Calculated properties

the Nb<sub>2</sub>CN(11-20) surface in R-3m, #166 (t<sub>film</sub> = 7.9 Å) was studied in PBEsol, where its calculated band-gap energy equals 0.00 eV. CuSnO<sub>2</sub> in P4mm, #99 was studied in LDA, where its volume equals 14.9 Å³/atom. the VWSi<sub>4</sub>(010) surface in Cmmm, #65 (t<sub>film</sub> = 11.7 Å) was studied in PET-OMAD-S (machine-learned potential), where its surface energy σ equals 2.45 J/m2. A Nb dopant on a Sn site (Nb<sub>Sn</sub>) in SnGeSiN<sub>4</sub> in Cc, #9 (1/4 substitution) was studied in PBEsol, where its substitution energy E<sub>sub</sub> equals -1.57 eV. Within HSE06, the (001) surface of monoclinic HfO2 in P21/c (10.3 Å film) is found to have an ionization potential (IP) of 8.16 eV. Within r²SCAN+D3(BJ), a 2D form of CdTeMoO<sub>6</sub> in P-42<sub>1</sub>m, #113 (number of layers: 1) is found to have an average distance from each atom to its closest neighbor of 1.863 angstrom, a vertical height h between the lowest and highest atoms of 7.808 angstrom and a lattice parameter a of 5.259 angstrom. Within PBEsol, Sr2Pd2In in C2/c is found to have a DOS within ~0.4 eV of E<sub>F</sub> of 0.470 states/eV per atom. Sn3SiGe2C2 in Cmm2 was studied in PET-OMat-S (machine-learned potential), where its aggregate shear-wave velocity V<sub>S</sub> equals 1.722 km/s and its Debye temperature Θ<sub>D</sub> from the average sound velocity equals 211.8 K. C in Fd-3m, #227 was studied in LDA, where its compression modulus equals 466 GPa. When C (Fd-3m) is measured, the bulk modulus is 435 GPa (diamond). Within PBEsol, the (110) surface of orthorhombic tridymite (SiO2) in C2221 (13.2 Å film) (remark: doubtful: it includes the strain energy of another functional's geometry) is found to have a surface energy σ of 1.79 J/m2. In the lab, SiO2 (amorphous) shows a mean surface energy of 0.259 J/m² (296 K, heat of solution). the Ba<sub>2</sub>CuO<sub>3</sub>(001) surface in Immm, #71 (t<sub>film</sub> = 19.5 Å) was studied in LDA+U (remark: doubtful), where its DOS within ~0.2 eV of E<sub>F</sub> equals 0.119 states/eV per atom. Within r²SCAN, a Ga dopant on a Si site (Ga<sub>Si</sub>) (12-fold site) in TaTi<sub>5</sub>C<sub>4</sub>Si<sub>2</sub> in P3m1, #156 (x_Ga = 25%) is found to have a DOS within ~0.4 eV of E<sub>F</sub> of 0.299 states/eV per atom.